Task: estimate the r²SCAN result for wz-Al0.67Sc0.33N with a cation-site Ga concentration of 8.33% ((0001) layer biaxially strained by -1%, one quasi-random Al28Sc16Ga4N48 structure, one polar domain) (remark: not checked against measurements).
Answer: piezoelectric constant e33 1.99 C m⁻², piezoelectric constant e31 -0.72 C m⁻², piezoelectric constant e15 -0.31 C m⁻² and effective thin-film piezoelectric coefficient e31,f -1.81 C m⁻²

Q: What does rev-vdW-DF2 give for an ordered monolayer of the phosphonic acid C12H27O3P (R-PO(OH)2 → RPO3* + H2, R = dodecyl) on Ru(0001) (clean surface) (remark: this kind of calculation missed its lab check)?
A: The packing density with the lowest energy per molecule among 3.17, 3.97 and 4.54 is 4.54 molecules/nm².

Q: What does r²SCAN give for an O atom (bonded to 1 Ga and 2 Zn; to 1 Ga and 3 Zn without the defect; 3.20 Å from the defect) at an O vacancy (charge +2; the missing O was bonded to 2 Ga and 1 Zn; nearest metals Ga at 2.2 Å, Zn at 2.3 Å, Ga at 2.6 Å, Zn at 3.0 Å and Ga at 3.3 Å) in underdense amorphous InGaZnO4 of density 5.24 g/cm³ (remark: not checked against measurements; a learned potential made the glass; the structure isn't a minimum in HSE06; includes a lasting rearrangement of the glass; without the cell's charged background, about 0.2 eV higher per unit of positive charge; with the core hole its sign may differ)?
A: The O 1s binding energy shift without final-state effects, relative to the O average in the defect-free film is -0.50 eV and the initial-state O 1s core-level shift (CLS) from the same atom's binding energy in the pristine structure is -0.84 eV.

Task: estimate the ωB97M-V/SMD//B3LYP-D4 result for the hydrolysis of the Si–C bond in Si(OH)3-CH(SiH3)2 (a cluster model of SiC or SiCO) by water in aqueous solution (alt. to lowest path found, direct mechanism with no adduct intermediate, pure H₂O, 3 additional explicit H₂O) (remark: this method missed its lab check).
Answer: activation free energy at 25 °C (largest rise from the reactants or any earlier minimum) 154.4 kJ/mol

Task: estimate the r2SCAN+rVV10 result for a Cl atom (bonded to Al of the surface; Cl-surface Al 2.12 Å) of reacted SiH2Cl2 (split into SiH2 (on O) and 2 × Cl (on Al)) on bare α-Al2O3(0001) (coverage 0.73 per nm²) (remark: other products may be lower).
Answer: height z (z = 0 at the top heavy atom of the adsorbate-free surface) 2.6 Å

Q: What does harmonic transition-state theory on rev-vdW-DF2 give for the surface reaction CH3CH(CH2)OH_ads → CH3C(CH2)OH_ads + H_ads on single-crystal Cu(111) (remark: this method missed its lab check on barriers)?
A: The log₁₀ of the forward rate constant kf (s⁻¹) at 200 °C is 6.7, the log₁₀ of the forward rate constant kf (s⁻¹) at 300 °C is 7.9, the log₁₀ of the forward rate constant kf (s⁻¹) at 400 °C is 8.7 and the 300 °C reverse rate constant per site at unit coverages, log10(k/s⁻¹) is 5.2.

Task: estimate the CCSD(T)//ωB97X-D3(BJ) result for gaseous HSO2 (name: hydridodioxosulfur).
Answer: adiabatic electron affinity 2.57 eV

Q: What does r2SCAN+rVV10 give for Ti on Mo's site in free-standing monolayer 2H-MoS2 (remark: not checked against measurements)?
A: The defect formation energy in the neutral charge state, with chemical potentials set by hcp Ti and bcc Mo is -0.21 eV.